Simulation summary

## BaRu2As2 in P4/nmm
r2SCAN results
shear modulus: 41 GPa
Young's modulus: 106 GPa

## CoCuBeSi(111) slab in F-43m
r2SCAN results
surface energy: 1.42 J/m²

## ScFe in Pm-3m, (110) surface
r2SCAN results
surface energy: 0.75 J/m²

## Mg3Ni20Si6(111) slab in Fm-3m
RPBE results
adsorption energy of H by RPBE: -0.45 eV

## CaGeSCl in P-3m1
HSE06 results
calculated band gap: 0.70 eV

## Li3Zn2Be2Al3S10 in I-42d
r2SCAN results
volume: 18.4 Å³ per atom

## ZnSn5(PO4)6 in R3
HSE06 results
calculated band gap: 5.11 eV

## Hf12TlPbGe4C6 in P3
r2SCAN results
volume: 16.6 Å³ per atom

## Sc2AsP(10-14) slab in R-3m, slab: large
BEEF-vdW, on RPBE's structures results
adsorption energy of O by BEEF-vdW: -0.09 eV

## Y5Cu4Sb3(01-14) slab in P-3m1
r2SCAN results
surface energy: 0.84 J/m²

## α-Ga2O3
HSE06 results
calculated band gap: 4.64 eV
lab value: band gap 5.1 eV (α, corundum)

## Ca2AuGe3 in Fmmm
r2SCAN results
magnetic moment: 0.00 μB per atom

## CdAl2O4 in R-3m
HSE06 results
least vertical distance from the electrons' band to the next, near its edge, in HSE06, up to 5 eV: 2.78 eV

## Cr3Sb5O16 in C2/c
r2SCAN+U results
mean surface energy of the equilibrium shape: 0.83 J/m²
share of the equilibrium shape on its main form of face: 53 %
flatness of the equilibrium shape: 2.36
elongation of the equilibrium shape: 1.16
formation energy of a 5 nm particle: -1.787 eV per atom

## HfZr3Fe6Al2 in Cm
r2SCAN results
bulk modulus: 127 GPa

## MgFe2O4 in R-3m
r2SCAN+U results
largest atomic moment: 3.67 μB
magnetisation: 0.00 T
lead of parallel spins over the best other order: -171 meV per magnetic atom
lab value: MgFe2O4 (Fd-3m): saturation magnetisation 0.145 T (depends on heat treatment); MgFe2O4 (spinel, Fd-3m): ordered moment 2.48 μB (for Fe, Fe3+ on octahedral B site, 14 mol% Mg on A sites, neutron diffraction)

## Y5MnGa3 in P63/mcm
r2SCAN results
density: 5.32 g/cm³
energy above competing phases: 113 meV/atom
cohesive energy: 4.04 eV/atom
states at Fermi level: 0.65 per eV per atom

## Sr6Cr2Ge3MoO18 in P-3m1
r2SCAN results
volume: 11.4 Å³ per atom

## Mn5As4(211) slab in P-43m
r2SCAN results
surface energy: 0.90 J/m²

## Mn4Pt12B in Im-3m
r2SCAN results
largest atomic moment: 4.19 μB
magnetisation: 0.89 T
size of the spin polarisation at Fermi level: 1 %
lead of parallel spins over the best other order: 42 meV per magnetic atom

## π-DyBO3
GW (G₀W₀@r2SCAN) results
remark: 4f levels left out
calculated band gap: 8.45 eV

## In4Al2S9 in Cmc21
HSE06 results
calculated band gap: 2.67 eV

## Magnéli phase Ti7O13
r2SCAN+U results
formation energy: -3.27 eV per atom
lab value: formation enthalpy -3.2016 eV/atom (298 K)

## WRh in Pmma
PBEsol results
magnetic moment: 0.00 μB per atom

## OsBe5 in F-43m, (100) surface
r2SCAN results
surface energy: 2.25 J/m²

## Ta4Pt2C3 in P-3m1, no spin
r2SCAN results
formation energy: -0.63 eV per atom

## Co2SiP(510) slab in C2/m, no spin
r2SCAN results
surface energy: 1.65 J/m²

## Mo16Ru19Ir18Zn27 in P-4m2
r2SCAN results
remark: the magnetic order is undecided
magnetic moment: 0.01 μB per atom

## ilmenite-type CaSnO3
HSE06 results
remark: or more
least vertical distance from the electrons' band to the next, near its edge, in HSE06: 3 eV

## AgCuReCl6 in P21
r2SCAN+rVV10 results
shear modulus: 11 GPa
Young's modulus: 28 GPa

## CuSbTe(11-23) slab in P-3m1
r2SCAN results
work function: 4.84 eV

## Zr2VAl3 in Cmcm, (101) surface
r2SCAN results
work function: 3.77 eV